Computed values

At the r2SCAN+rVV10 level, the (110) surface of FeZn [P4/mmm] (7.1 Å film) shows a density of states within about 0.2 eV of the Fermi energy of 0.638 states/eV per atom, a spin polarization near E<sub>F</sub> of -45.25 % and a largest on-site spin moment of 2.952 Bohr magnetons.
At the SOGGA11 level, the neutral Vac<sub>Se</sub> defect (site 5 of 6) in Pt<sub>5</sub>S<sub>3</sub>Se<sub>6</sub>Te [P3m1] (45-atom supercell, elemental reference states) (remark: doubtful: it includes the strain energy of another functional's geometry) shows a ΔE<sub>f</sub> of 1.24 eV.
At the DFT-HSE06 level, the (101) facet of RbIF [I4/mmm] (8.1 Å thin film) shows a calculated direct band gap of 2.577 eV.
At the DFT-PBEsol level, the (11-20) facet of CsGeBiBr<sub>6</sub> [P312] (7.3 Å thin film) shows an average nearest-neighbor distance of 2.776 Å, a slab thickness d between the centres of the outermost atoms of 6.463 Å and a closest atom–atom distance of 2.546 Å.
At the DFT (LDA) level, Au<sub>7</sub>In<sub>3</sub> [P-3c1] shows a density of states within about 0.4 eV of the Fermi energy of 0.258 states/eV per atom.
At the PET-OMAD-S (machine-learned potential) level, the (11-20) facet of In<sub>5</sub>Te<sub>2</sub>SeS<sub>2</sub> [R-3m] (8.3 Å thin film) shows a surface energy per unit area of 0.27 J/m^2.
At the DFT-r2SCAN level, the As<sub>P</sub> defect (site 2 of 3) in Cu<sub>4</sub>P<sub>3</sub>Se<sub>4</sub> [P-1] (1 in every 12 substituted) shows an a of 6.471 Å, a lattice parameter b of 7.103 Å, a lattice constant c of 10.61 Å, a doped-site bond distance d<sub>avg</sub>, averaged over the 4 nearest neighbours of 2.343 Å and a ΔV<sub>atom</sub>/V<sub>atom</sub> of 0.885 %.
At the BEEF-vdW level, the Bi<sub>Sn</sub> defect in PtCuZn<sub>3</sub>Sn<sub>2</sub> [P6<sub>3</sub>/mmc] (1 in every 12 substituted) (remark: doubtful: it includes the strain energy of another functional's geometry) shows a substitution energy E<sub>sub</sub> of 0.47 eV.
At the DFT (LDA) level, the (110) surface of rock-salt InAs [Fm-3m] (16.0 Å film) shows a density of states within about 0.2 eV of the Fermi energy of 0.614 states/eV per atom.
According to DFT-PBEsol, L12 TiCo<sub>3</sub> has an a of 3.528 Å. Experiment gives it a = 3.614 Å (cubic).
According to PET-MAD-S 1.6 (machine-learned potential), Y<sub>2</sub>PdAg [P4/mmm] has a single-crystal elastic constant C44 of 27.67 GPa, a Poisson's ratio ν<sub>H</sub> in the Hill approximation of 0.327, a longitudinal wave speed c<sub>L</sub> in a polycrystal of 3.881 km/s, a transverse elastic wave velocity in the polycrystal of 1.969 km/s and a Debye temperature from elastic wave velocities of 232.2 K.
According to DFT-PBEsol, the neutral Tc<sub>Li</sub> defect in LiCa<sub>2</sub>TcH<sub>6</sub> [Fm-3m] (40-atom supercell, elemental reference states) has a ΔE<sub>f</sub> of 2.36 eV.
At the DFT-HSE06 level, the (10-10) surface of MnNi3Zn2 [P-3m1] (3.5 Å film) shows a WF of 3.97 eV.
According to mBEEF, a neutral Al interstitial in InAlS3 [C2/m] (30-atom cell, from the pure elements) (remark: doubtful: it includes the strain energy of another functional's geometry) has a ΔE<sub>f</sub> of -0.97 eV.
At the optB88-vdW level, the (11-20) surface of FePt2Ni2 [R3m] (8.0 Å film) shows a calculated energy gap of 0.00 eV.
At the DFT-r2SCAN level, ZrPtZn [P-62m] shows a single-crystal elastic constant C33 of 179.7 GPa, a single-crystal elastic constant C44 of 68.73 GPa, a Poisson's ratio ν<sub>H</sub> in the Hill approximation of 0.352, a longitudinal wave speed c<sub>L</sub> in a polycrystal of 4.534 km/s, a transverse elastic wave velocity in the polycrystal of 2.164 km/s and a Debye temperature from elastic wave velocities of 279.7 K.